Relaxed structures from a DFT study of the reaction SiCl3* → SiCl2* + Cl* on Ni-terminated δ-Ni2Si(100) (axes b < a < c) precovered with 5.7 SiCl per nm²

They can include metastable forms and reference structures, such as a clean host or a free molecule. Learned potentials proposed many of the starting structures, and made any amorphous part.

A slab (Cl6Ni48Si30), relaxed in rev-vdW-DF2 with the first 32 atoms held:
84
Lattice="10.2355 0 0 -0.551 10.2207 0 0 0 22.5" pbc="T T F"
Ni 0.311 1.679 6
Ni 7.85 4.234 6
Ni 5.154 6.789 6
Ni 2.457 9.344 6
Ni 4.737 0.949 6.646
Ni 2.041 3.504 6.646
Ni 9.58 6.059 6.646
Ni 6.883 8.614 6.646
Si 9.008 0.055 6.872
Si 6.311 2.61 6.872
Si 3.615 5.165 6.872
Si 0.918 7.72 6.872
Si 2.542 1.332 7.232
Si -0.155 3.887 7.232
Si 7.384 6.443 7.232
Si 4.687 8.998 7.232
Ni 8.507 2.226 7.459
Ni 5.81 4.782 7.459
Ni 3.114 7.337 7.459
Ni 0.417 9.892 7.459
Ni 6.777 0.401 8.104
Ni 4.081 2.956 8.104
Ni 1.384 5.511 8.104
Ni 8.923 8.067 8.104
Ni 0.762 2.154 8.508
Ni 8.3 4.709 8.508
Ni 5.604 7.264 8.508
Ni 2.907 9.819 8.508
Ni 9.268 0.329 9.154
Ni 6.571 2.884 9.154
Ni 3.874 5.439 9.154
Ni 1.178 7.994 9.154
Si 4.995 1.21 9.304
Si 2.285 3.784 9.269
Si 9.834 6.342 9.36
Si 7.152 8.874 9.448
Si 8.754 2.508 9.693
Si 6.101 5.032 9.701
Si 3.354 7.614 9.763
Si 0.646 10.16 9.778
Ni 2.795 1.605 9.895
Ni 0.086 4.158 9.95
Ni 7.633 6.697 10.016
Ni 4.936 9.269 9.986
Ni 7.343 0.819 10.611
Ni 4.525 3.504 10.622
Ni 1.812 6.033 10.567
Ni 9.371 8.531 10.57
Ni 5.161 6.695 10.921
Ni 0.198 1.733 11.034
Ni 7.866 4.221 11.095
Ni 2.44 9.348 11.081
Ni 2.003 3.481 11.486
Ni 4.679 1.045 11.575
Ni 9.641 6.046 11.611
Si 6.388 2.616 11.767
Ni 6.716 8.478 11.767
Si 3.552 5.136 12.032
Si 2.475 1.286 12.156
Si 8.308 10.118 12.201
Si 10.001 3.884 12.275
Si 7.505 6.313 12.342
Ni 3.152 7.315 12.347
Si 0.894 7.675 12.305
Si 4.548 9.12 12.271
Ni 0.332 9.929 12.309
Ni 5.768 4.795 12.594
Ni 8.583 2.145 12.772
Ni 8.913 8.02 12.939
Ni 6.675 0.469 12.991
Ni 1.423 5.346 12.959
Ni 3.837 2.986 13.091
Si 5.252 6.954 13.316
Si 0.299 1.403 13.814
Si 4.862 1.236 14.062
Si 1.776 3.292 14.051
Si 5.53 3.69 14.546
Si 7.239 2.048 14.608
Cl 5.604 7.496 15.294
Cl 3.891 0.217 15.572
Cl 0.266 0.281 15.589
Cl 1.547 4.07 15.979
Cl 5.042 4.311 16.448
Cl 7.572 1.508 16.578
